DFT results

formation of the GaHBr⁺/H⁻ ion pair in electron collisions with free GaH2Br molecules by ωB97M-V//ωB97X-D3(BJ) (remark: not checked against measurements) -> thermodynamic threshold (T = 0 K) 9.89 eV
low-density amorphous InGaZnO4 (5.24 g/cm³), 96 O atoms, pristine, quenched model 5 by r²SCAN (remark: not checked against measurements; a learned potential made the glass) -> standard deviation of per-atom O 1s binding-energy shifts in the initial-state approximation 0.38 eV, lowest initial-state O 1s core-level shift (CLS) with respect to the mean binding energy -1.01 eV, highest initial-state O 1s core-level shift (CLS) with respect to the atoms' mean binding energy 1.01 eV
rutile GeO2, yttrium dopant on a germanium site, ground-state configuration in each charge state by DD-r2SCAN (remark: not checked against measurements) -> lowest eigenvalue of the elastic dipole tensor in charge state -1, with the Fermi level at the VBM (positive for lattice expansion) 17.5 eV, middle eigenvalue of the elastic dipole tensor, charge state -1, EF at the valence band maximum (positive for lattice expansion) 34.9 eV, elastic dipole tensor, max. principal value (q = -1, EF at VBM, > 0 for expansion) 36.9 eV
4H-SiC, Mn at the C position, 4H, C(k) site, q = +2, 3 unpaired electrons, off-center Mn resembling an interstitial-vacancy pair, phonon-carrier scattering neglected, defect concentration 1×10²⁰ cm⁻³ by HSE06 (partly with r2SCAN force constants) + T-matrix and Boltzmann transport (remark: the same calculation in r2SCAN missed its lab check on dopants that give free carriers; the defect's scattering is probably a little low; leaves out scattering by the defect's spin or reorientation; from a small supercell, whose images affect the defect strongly) -> κ_lat perpendicular to c at 300 K 155 W/(m K), c-axis lattice thermal conductivity κL at 300 K 143 W/(m K)
elementary step cyclo[CH(SiI3)CHCHCHCH]* ⟶ cyclo[CH(SiI2)CHCHCHCH]* + I* on the Ni-terminated (100) facet of δ-Ni2Si in the cell setting b < a < c by optB88-vdW//rev-vdW-DF2 (remark: not checked against measurements) -> reaction energy with each species adsorbed separately -2.14 eV
Pca2_1 Hf0.5Zr0.5O2 (100) slab in vacuum (6 cation layers), polar c axis, layer-by-layer Hf/Zr ordering, 1 adsorbed HF per face per 26 Å² surface unit cell by one-shot HSE06 on r2SCAN+rVV10 orbitals and geometries (remark: not checked against measurements; sensitive to the arrangement of H; the k-mesh can miss a band edge) -> IP of the P+ surface 8.58 eV, ionization energy of the negative polar surface 8.80 eV, electron affinity E_vac − EC on the side with positive bound polarization charge 2.88 eV, electron affinity (negative polarization face) 3.09 eV, calculated energy band gap (counting any surface states) 5.70 eV
GaN (P63mc, No. 186), slip by 1/3[-12-10] on the (10-10) plane, d = 1.84 Å between the planes either side of the cut, ne = 2×10²⁰ cm^-3 by HSE06 on r2SCAN geometries (remark: not checked against measurements) -> unstable stacking energy, atoms relaxed only perpendicular to the fault plane 2576 mJ/m²
amorphous Ga-Zn-O with Ga:Zn = 1:2, Ga atom (with a share of the trapped electrons; neighbours O at 1.90, 1.92 and 1.94 Å; nearest metal Ga at 2.55 Å; 2.93 Å from the defect) at interstitial H (charge -1; as a hydroxyl; nearest metals Zn at 2.5 Å, Zn at 2.7 Å, Zn at 2.8 Å, Ga at 2.9 Å and Ga at 3.0 Å) by LAK ΔSCF on r2SCAN geometries (remark: not checked against measurements; a learned potential made the glass; it may ionize in a larger cell; metals trap two of the electrons, and in HSE06 such forms are almost never as stable as charge +1; without the cell's charged background, about 0.2 eV higher per unit of positive charge) -> ΔBE(Ga 2p) relative to the Ga mean in the defect-free film -1.29 eV
cubic diamond (C), substitutional platinum impurity, charge state -1, 3 unpaired electrons by r2SCAN + T-matrix (remark: not checked against measurements; leaves out scattering by the defect's spin or reorientation) -> ν_res for phonon scattering 4.6 THz
amorphous RhAl, melt-quenched, atoms at rest by PBEsol + Kubo-Greenwood (remark: the same calculation in r2SCAN missed its lab check on glasses; a learned potential made the glass) -> ρ(T → 0) 175 μΩ·cm
ZnTe (F-43m), B on Te's site by DD-RSH-CAM -> zero-phonon line for electron capture in charge state -1 1.52 eV, E_rel (e⁻ capture at q = -1) 0.37 eV, average phonon energy for electron capture in charge state -1 30 meV, lower limit of the Huang-Rhys parameter for electron capture at q = -1 12.1, classical energy barrier to non-radiative electron capture by the defect in charge state -1 0.90 eV, photoluminescence peak energy for radiative recombination of a conduction-band electron with the defect in charge state -1 1.15 eV
Al2Ca3Ge2 (Immm, No. 71), r²SCAN geometry, a < b < c setting by PBEsol + Boltzmann transport with a constant mean free path (remark: the same calculation in r2SCAN missed its lab check; so anisotropic that a polycrystal's value can lie far from the mean) -> effective carrier density derived from the magnitude of the averaged Hall coefficient at 295 K 2.78 ×10²² cm⁻³, Hall mobility per nanometre of carrier mean free path (T = 295 K) 0.596 cm2/V·s